DFT results

mBEEF run on tetragonal AgCsCl2(001) surface, 9.7 Å film finished: valence band maximum below the vacuum level = 5.55 eV